compound & case & method & remark & In 3d BE shift vs. mean In BE of the defect-free film [eV] \\
\hline
amorphous InGaZnO$_4$ & In atom (with a share of the trapped electrons; neighbours O at 2.10, 2.12 and 2.15 Å; nearest metal Ga at 3.12 Å; 1.69 Å from the defect) at an O vacancy (charge 0; the missing O was bonded to 3 In and 1 Ga; nearest metals In at 1.7 Å, In at 2.2 Å, Ga at 2.2 Å, In at 2.3 Å and Ga at 3.5 Å) & LAK ΔSCF on r2SCAN geometries & not checked against measurements; a learned potential made the glass; it may ionize in a larger cell & -0.79 \\